Simulation summary

tetragonal Al1 Zn4 Zr5 [P4/mmm]
functional: OFR2
computed band gap: 0.00 eV

Ti4Rh4Sb3As [P-43m]
functional: PBEsol
computed band gap: 0.74 eV

tetragonal Al1 Mg3 Pd4 [P4/mmm], ordered P4/mmm structure with 50% unlike-atom pairs
functional: HSE06
computed band gap: 0.00 eV

monoclinic Ga2 In2 S3 Te1 [Pm]
functional: PBEsol
computed band gap: 0.59 eV